formula; symmetry; case; functional; remark; result
wurtzite gallium(III) nitride; -; Ga interstitial neighboring a P-for-N substitution, charge +1; r2SCAN; -; QTAIM charge of a single N atom 4.1 Å away from the defect centre -1.60 e
dried amorphous SiO2, with strained, exposed Si and 1.4 free OH per nm²; -; N atom (bonded to 3 C, and to Si of the surface) of intact adsorbed NMe3, coverage 0.69 per nm²; r2SCAN on r2SCAN+rVV10 geometries; "one small patch, and a learned potential made the glass; the surface is metastable, as it has a lower form"; "ground-state QTAIM charge of N -1.26 e; Bader charge of N with the core hole (hole charge included) -1.21 e; increase in the adsorbate's Bader electron population with the core hole (an overestimate of the charge transfer) 0.14"
β-trisilicon tetranitride; P63/m, no. 176; O in an interstitial position neighboring O in an interstitial position, charge 0, on the N site with 3 Si at 1.73 to 1.74 Å; r2SCAN; -; "mean Bader charge per atom for 2 N atoms lying 2.9 Å from the defect center -2.27 e; mean Bader charge per atom for 2 N atoms lying 3.1 Å from the defect center -2.30 e; QTAIM charge of a single Si atom 3.2 Å away from the defect centre 3.08 e; QTAIM charge of a single N atom 3.3 Å away from the defect centre -2.29 e; QTAIM charge of a single N atom 3.5 Å away from the defect centre -2.32 e; QTAIM charge of a single N atom 3.6 Å away from the defect centre -2.30 e"
wurtzite aluminium nitride; P63mc, no. 186; N vacancy defect, charge +3, atom: N with 5 Al at 1.93 to 2.20 Å, 4.8 Å from the defect; r2SCAN; -; "N Bader charge q (ground state) -2.43 e; Bader charge difference Δq of N (defective minus pristine crystal) -0.03 e"
H/Si(111) (1 ML, one H on each top Si); -; "N atom (in N2, which has no bond to the surface; bonded to N; one of 2 alike) of reacted N2O (split into N2 (with no bond to the surface) and O (on Si)), coverage 0.87 per nm²"; r2SCAN on r2SCAN+rVV10 geometries; other products may be lower; ground-state QTAIM charge of N -0.12 e
bare (100) face of TiN; -; "N atom (bonded to 2 C and Ta; N-C 1.44 to 1.46 Å, N-Ta 2.05 Å) of intact adsorbed Ta(NMe2)5, coverage 0.86 per nm²"; r2SCAN on r2SCAN+rVV10 geometries; -; ground-state QTAIM charge of N -1.22 e
Ir(111), with a quarter layer of O in fcc hollows (2×2); -; N atom (bonded to N and O) of intact adsorbed N2O, coverage 0.98 per nm²; r2SCAN on r2SCAN+rVV10 geometries; at best metastable, as a reacted form is lower; "ground-state QTAIM charge of N 0.06 e; Bader charge of N with the core hole (hole charge included) -0.36 e; increase in the adsorbate's Bader electron population with the core hole (an overestimate of the charge transfer) 0.93"
amorphous HfO2 layer between (001)-oriented TiN electrodes with an additional 5.2 oxygen atoms per square nanometre; -; "N atom (bonded to 5 Ti at 2.05 to 2.18 Å; 3.4 Å from the defect's centre; in the electrode's outer plane) at Mg on Hf's site (3.1 Å into the amorphous HfO2 from the electrode's outer plane) in a stack"; r2SCAN; "one small model of the interface; the stack has a lower, rebuilt form"; ground-state QTAIM charge of N -1.68 e